SiO₂(101) (α-cristobalite, 4.9 single silanols/nm²), band of the O-H stretch of OH bonded to Hf (the highest in wavenumber of 3 such; one mode per cell) at the reacting site before the step Hf-O-H* + Ti(OMe)4 → Hf-O-Ti(OMe)3* + MeOH (earlier: HfCl4 binds at O-H and loses Cl as HCl, then H2O replaces the grafted group's Cl with OH, releasing HCl (three times)), in-plane cell area of 1.6 nm² / rev-vdW-DF2 / average length of the stretching bonds: 0.964 Å